1. Li3PS4 (I-42m), (100) surface, 11.1 Å film: PW91 E_vac − E_VBM 5.75 eV
2. ordered Al₀.₂₅Ga₀.₇₅As (No. 8), (010) facet, film 9.9 angstroms in thickness: DFT-PBEsol E_vac − E_VBM 5.15 eV
3. AlN (aluminum nitride), two-dimensional crystal: DFT-PBEsol E_vac − E_VBM 5.41 eV
4. open-framework Si (Si24) (Cmcm), (001) surface, 19.0 Å film, hydrogen-capped: DFT-PBE E_vac − E_VBM 4.38 eV
5. ordered SnSe₀.₇₅S₁.₂₅, two-dimensional crystal: DFT (LDA) (remark: doubtful) E_vac − E_VBM 6.36 eV
6. ordered Ba₀.₅Ca₀.₅F₂ (No. 166), (11-20) facet, film 4.1 angstroms in thickness: PW91 E_vac − E_VBM 6.92 eV
7. AlAs (aluminum arsenide), (110) facet, film 18.1 angstroms in thickness: DFT-PBEsol E_vac − E_VBM 5.32 eV [observed: AlAs (F-43m): ionisation energy = 6 eV]
8. InGaAs2 (P3m1), (11-20) surface, 8.4 Å film: PBE+D3 E_vac − E_VBM 5.12 eV
9. ordered Cd₀.₅Zn₀.₅S₀.₅Se₀.₅ (No. 156), (11-20) facet, film 8.2 angstroms in thickness: revPBE E_vac − E_VBM 5.92 eV
10. galena (lead(II) sulfide) (No. 225), (001) facet, film 11.8 angstroms in thickness: TPSS E_vac − E_VBM 4.37 eV [observed: PbS (Fm-3m): ionisation energy = 5 eV (photoemission threshold)]
11. ScAlN2 (P-6m2), (11-20) surface, 7.0 Å film: DFT-HSE06 E_vac − E_VBM 3.99 eV
12. ordered ZnS₀.₈Te₀.₂ (No. 119), (100) facet, film 5.9 angstroms in thickness: DFT-PBEsol E_vac − E_VBM 5.01 eV
13. Ta₂O₅ (tantala) (No. 65), (010) facet, film 6.5 angstroms in thickness: HSE06@PBE E_vac − E_VBM 6.83 eV
14. As2 Ga2 In1 Sb1 (No. 156), (11-20) facet, film 4.3 angstroms in thickness: PBE+D3 E_vac − E_VBM 5.10 eV
15. CsICl₂ (cesium dichloroiodide) (No. 166), (11-20) facet, film 15.0 angstroms in thickness: HSE06@PBE E_vac − E_VBM 6.39 eV
16. GaAl2Sb2As (Imm2), (100) surface, 8.6 Å film: DFT-r2SCAN E_vac − E_VBM 5.19 eV
17. Y3Sc2InN6, (010) film, about 7 Å thick ({110} on the underlying tetragonal axes), with Al for the outermost Y: DFT-HSE06 (remark: doubtful: the step to a band edge, which was taken from another method's bands, may not hold here) E_vac − E_VBM 5.24 eV
18. ordered In₀.₅Ga₀.₂₅Al₀.₂₅P (No. 8), (010) facet, film 6.0 angstroms in thickness: DFT-r2SCAN E_vac − E_VBM 5.63 eV
19. Mg1 Te3 Zn2 (No. 44), (100) facet, film 10.9 angstroms in thickness: DFT-PBEsol E_vac − E_VBM 5.37 eV
20. CsCl, (001) film, about 11 Å thick: DFT-PBE E_vac − E_VBM 5.77 eV
21. Bi1 La2 Sb1 (No. 166), (11-20) facet, film 4.6 angstroms in thickness: DFT-PBE E_vac − E_VBM 3.87 eV
22. CdI2-type tin diselenide, two-dimensional crystal, 2L: PBE+D3(BJ) E_vac − E_VBM 5.94 eV
23. HfSe2 (P21/c), (001) surface, 12.9 Å film: DFT-r2SCAN E_vac − E_VBM 5.57 eV
24. ordered AlP₀.₂As₀.₈ (No. 160), (11-20) facet, film 8.0 angstroms in thickness: DFT-PBE E_vac − E_VBM 5.43 eV
25. MgGeAs₂ (magnesium germanium arsenide) (No. 122), (110) facet, film 4.2 angstroms in thickness: DFT (LDA) E_vac − E_VBM 5.47 eV
26. ordered In₀.₄Ga₀.₄Al₀.₂As (No. 160), (11-20) facet, film 4.1 angstroms in thickness: DFT-PBEsol E_vac − E_VBM 5.29 eV
27. Sn3Ge5S4Se4 (Pm), sheet, 2 layers: DFT (LDA) (remark: doubtful) E_vac − E_VBM 5.05 eV
28. Bi1 Sb3 Te6, two-dimensional crystal: HSE06@PBE E_vac − E_VBM 5.16 eV
29. KI (Fm-3m), (001) surface, 14.0 Å film: DFT (LDA) E_vac − E_VBM 5.89 eV [observed: KI (Fm-3m): ionisation energy = 7.19 eV (photoelectric threshold)]
30. Bi4 S9 Sb2, two-dimensional crystal: HSEsol E_vac − E_VBM 6.40 eV
31. Ga₂O₃ (gallium(III) oxide) (No. 148), (11-20) facet, film 7.6 angstroms in thickness: HSE06@PBE E_vac − E_VBM 9.07 eV
32. Br1 P1 Zn2 (No. 160), two-dimensional crystal, 2L: rVV10 E_vac − E_VBM 4.29 eV